Simulation summary

At the r2SCAN+rVV10 level, the (110) surface plane of manganese gallium selenide [No. 111] (terminated by a half layer of MnSe2 over Se) shows a filled surface states above valence top of 0.51 eV and a tensile surface stress averaged over directions of 0.4 N/m.